hydrogen interstitial at the coincident-site interface joining RuAl(110) to the Ta-terminated WC-type TaN(0001) face, one impurity atom per 1.51 nm², near-coincidence match of 6:10 surface cells, in-plane rotation 24.7°, misfit accommodated by straining TaN 1.6% and -0.5%
functional: r²SCAN
remark: not checked against measurements; an idealized interface, with no sites tried inside the TaN
segregation energy from an interstitial site in bulk RuAl (negative if bound) (most stable site): -0.42 eV

RuAl(110)/TiN(111) CSL heterointerface (Ti-terminated TiN) with interstitial F, lowest-energy interstitial site, 1 solute per 1.64 nm², 13:21 surface-cell coincidence, twist 11.3°, TiN strain 1.7% and -1.2%
functional: r²SCAN
remark: not checked against measurements; an idealized interface, with no sites tried inside the TiN
segregation energy from an interstitial site in bulk RuAl (negative if bound): -3.05 eV

interstitial F at the Σ7 (321)[-111] symmetric tilt grain boundary in CsCl-type RuAl, A = 1.00 nm² per solute
functional: GGA-PBEsol
remark: not checked against measurements
segregation energy from an interstitial site in bulk RuAl (negative if bound) (most stable site): -2.21 eV

interstitial C at the coincidence interface of RuAl(110) with Si-terminated 3C-SiC(111), one solute atom per 1.64 nm², matched at 13:20 surface cells, rotated by 16.1°, SiC strained by 0.8% and -1.3%
functional: RPBE
remark: not checked against measurements; an idealized interface, with no sites tried inside the SiC
segregation energy from an interstitial site in bulk RuAl (negative if bound) (most stable site): -0.10 eV

interstitial O at the metastable form of the coincidence interface of RuAl(110) with O-terminated α-quartz SiO2(0001), one solute atom per 1.26 nm², matched at 10:6 surface cells, rotated by 0°, SiO2 strained by 1.1% and -1%
functional: GGA-PBEsol
remark: not checked against measurements; an idealized interface, with no sites tried inside the SiO2; the partner has distorted; the clean interface may be only metastable; the interface was relaxed in a higher electronic state
segregation energy from an interstitial site in bulk RuAl (negative if bound) (most stable site): -2.71 eV